First-principles data

SbNbC2, atomically thin sheet, ΔL/L0 = +2.4% along the in-plane direction orthogonal to a shortest lattice vector, other dimensions clamped by GLLB-SC → mh* (harmonic average over directions) 0.785 m0